First-principles data

| Compound | Case | Functional | Remark | Result |
|---|---|---|---|---|
| fluorinated monoclinic ZrO2(-111) at a coverage of 18.0 F nm⁻² | recoil ejection of F from the surface, kick along the outward normal to the F atom, which has 1 F-Zr bond to the surface and is outermost, 1.33 nm² cell at 0 K, one trajectory after a recoil of 7.175 eV | r²SCAN molecular dynamics | - | F_restoring on F at t = 6.56 fs 3.93 eV/Å; F_restoring on F at t = 14.32 fs 3.04 eV/Å; F_restoring on F at t = 22.14 fs 2.22 eV/Å; F_restoring on F at t = 33.57 fs 1.37 eV/Å; F_restoring on F at t = 47.31 fs 0.66 eV/Å; F_restoring on F at t = 62.81 fs 0.24 eV/Å |
| reconstructed amorphous Al2O3 with OH, plus 0.9 HF per nm² | recoil ejection of F from the surface, kick along the outward normal to the F atom, which has 1 F-Al bond to the surface and lies 0.72 Å below the highest atom, 1.11 nm² cell at 0 K, one trajectory after a recoil of 8.697 eV | r²SCAN molecular dynamics | a learned potential made the glass | F_restoring on F at t = 5.89 fs 3.59 eV/Å; F_restoring on F at t = 12.51 fs 3.26 eV/Å; F_restoring on F at t = 18.81 fs 2.61 eV/Å; F_restoring on F at t = 27.42 fs 1.92 eV/Å; F_restoring on F at t = 37.92 fs 1.09 eV/Å; F_restoring on F at t = 48.42 fs 0.65 eV/Å |